r2SCAN on HSE06 geometries predicts that interstitial arsenic in Si (charge 0, spin 1/2, about Cs symmetry, nucleus: Si with 1 As at 2.27 Å and 3 Si at 2.31 to 2.36 Å, 2.27 Å from the atom with the most spin) has a site spin magnetisation (Voronoi-cell integration) of 0.011 electrons.
PBEsol on HSE06 geometries predicts that Ni on Si's site in 4H-SiC (space group P63mc) (4H polytype, charge +1, spin 1/2, on the hexagonal site of Si, about Cs symmetry, nucleus: Si with 4 C at 1.87 to 1.90 Å, 3.13 Å from the atom with the most spin) has a site spin magnetisation (Voronoi-cell integration) of 0.013 electrons.
DD-PBE0 on HSE06 geometries gives a lanthanum dopant on a hafnium site next to an oxygen vacancy in monoclinic HfO2 (charge 0, spin 1/2, on the O site with 3 Hf at a mean 2.08 Å, about C1 symmetry, nucleus: Hf with 6 O at 2.06 to 2.17 Å, with the most spin) a site spin magnetisation (Voronoi-cell integration) of 0.235 electrons.
PBEsol on HSE06 geometries predicts that interstitial titanium in beta-Si3N4 (space group P63/m, hexagonal) (charge +2, spin 1, about S6 symmetry, nucleus: Si with 4 N at 1.72 to 1.78 Å, 3.47 Å from the atom with the most spin, mean of 6 alike) has a site spin magnetisation (Voronoi-cell integration) of 0.004 electrons.
r2SCAN on HSE06 geometries predicts that a single vacancy next to a single vacancy in Ge (at the measured lattice, charge -1, spin 1/2, about Cs symmetry, nucleus: Ge with 4 Ge at 2.45 to 2.50 Å, 4.48 Å from the atom with the most spin, mean of 2 alike) (remark: this charge is never the stable one; may be spin-contaminated) has a site spin magnetisation (Voronoi-cell integration) of 0.017 electrons.
DD-PBE0 on HSE06 geometries gives Cu on Zr's site in monoclinic ZrO2 (space group P21/c) (charge -2, spin 1/2, about C1 symmetry, nucleus: Zr with 7 O at 2.01 to 2.31 Å, 3.6 Å from the atom with the most spin) a site spin magnetisation (Voronoi-cell integration) of 0.003 electrons.
HSE06 hybrid DFT gives a vacancy of O next to a vacancy of O in α-quartz SiO2 (space group P3221) (charge +1, spin 1/2, about C1 symmetry, nucleus: Si with 2 O at 1.64 Å and 1 Si at 2.41 Å, with the most spin) (remark: this charge is never the stable one) a site spin magnetisation (Voronoi-cell integration) of 0.651 electrons, a s-orbital spin population in the atom's PAW sphere of 0.079 electrons, a net p-electron spin within the atom's projector augmented-wave sphere of 0.176 electrons and a N_d↑ − N_d↓ in the atom's PAW sphere of 0.010 electrons.
r2SCAN on HSE06 geometries predicts that a platinum dopant on a gallium site in monoclinic InGaZnO4 (space group P2/m, monoclinic) (Ga and Zn ordered in rows, charge 0, spin 1/2, about Cs symmetry, nucleus: Pt with 5 O at 2.02 to 2.18 Å, part of the defect and with the most spin) has a site spin magnetisation (Voronoi-cell integration) of 0.573 electrons.
DD-PBE0 on HSE06 geometries predicts that a copper dopant on a titanium site in anatase TiO2 (space group I41/amd, tetragonal) (charge 0, spin 3/2, about C2v symmetry, nucleus: Ti with 6 O at 1.81 to 2.10 Å, 3.15 Å from the atom with the most spin, mean of 2 alike) (remark: a lower, rearranged state exists) has a site spin magnetisation (Voronoi-cell integration) of -0.022 electrons.
DD-PBE0 on HSE06 geometries gives an oxygen self-interstitial in hexagonal La2O3 (space group P-3m1, trigonal) (charge +1, spin 1/2, about Ci symmetry, nucleus: La with 7 O at 2.37 to 2.75 Å, 4.11 Å from the atom with the most spin, mean of 2 alike) (remark: this charge is never the stable one) a site spin magnetisation (Voronoi-cell integration) of 0.000 electrons.
r2SCAN on HSE06 geometries predicts that a vacancy of In next to a vacancy of P in zinc-blende InP (space group F-43m) (charge +1, spin 1/2, about Cs symmetry, nucleus: In with 4 P at 2.53 to 2.58 Å, 2.55 Å from the atom with the most spin, mean of 2 alike) has a site spin magnetisation (Voronoi-cell integration) of 0.004 electrons.
r2SCAN on HSE06 geometries predicts that a zinc dopant on a silicon site in sinoite (Si2N2O) (charge 0, spin 1, about C1 symmetry, nucleus: Si with 1 O at 1.61 Å and 3 N at 1.71 to 1.73 Å, 1.73 Å from the atom with the most spin) has a site spin magnetisation (Voronoi-cell integration) of -0.006 electrons.
PBEsol on HSE06 geometries predicts that a phosphorus self-interstitial in GaP (charge 0, spin 1/2, about Cs symmetry, nucleus: P with 1 P at 2.10 Å and 1 Ga at 2.24 Å, part of the defect and with the most spin) has a site spin magnetisation (Voronoi-cell integration) of 0.469 electrons.
DD-PBE0 on HSE06 geometries gives interstitial iron in GaN (charge +3, spin 5/2, about C3v symmetry, nucleus: Fe with 3 N at 1.94 Å and 6 Ga at 2.43 to 2.54 Å, part of the defect and with the most spin) a site spin magnetisation (Voronoi-cell integration) of 3.750 electrons.
r2SCAN on HSE06 geometries predicts that an yttrium vacancy in cubic Y2O3 (charge -2, spin 1/2, on the Y site with 6 O at a mean 2.28 Å, about C1 symmetry, nucleus: Y with 6 O at 2.20 to 2.37 Å, 2.29 Å from the atom with the most spin) (remark: this charge is never the stable one) has a site spin magnetisation (Voronoi-cell integration) of -0.011 electrons.
r2SCAN on HSE06 geometries predicts that F on O's site in HfSiO4 (space group I41/amd) (charge 0, spin 1/2, about Cs symmetry, nucleus: Si with 3 O at 1.61 to 1.62 Å and 1 Si at 2.66 Å, with the most spin) (remark: this charge is never the stable one) has a site spin magnetisation (Voronoi-cell integration) of 0.445 electrons.
PBEsol on HSE06 geometries gives an aluminum vacancy in θ-Al2O3 (space group C2/m, monoclinic) (charge -1, spin 1, on the Al site with 4 O at a mean 1.77 Å, about C2h symmetry, nucleus: Al with 4 O at 1.73 to 1.80 Å, 3.2 Å from the atom with the most spin, mean of 2 alike) a site spin magnetisation (Voronoi-cell integration) of -0.001 electrons.